Crystal; Space group; System; Method; N(E) within ~0.4 eV of E_F [states/eV per atom]
NbW3S4Te4; Pm; As substituting for S (site 2 of 4), 1 in 8; DFT-LDA; 0.467